{"formula": "trigonal ZrRh2In2", "sg": "P-3m1", "xc": "DFT-r2SCAN", "spectral reflectance R(λ) at 450 nm [%]": 49, "spectral reflectance R(λ) at 550 nm [%]": 45, "spectral reflectance R(λ) at 633 nm [%]": 49, "spectral reflectance R(λ) at 650 nm [%]": 50}